Calculated properties

Task: estimate the RPBE result for Mo diffusion in bulk Cu (remark: the same calculation in r2SCAN missed its lab check).
Answer: diffusion barrier of the Mo_CuV_Cu pair 0.90 eV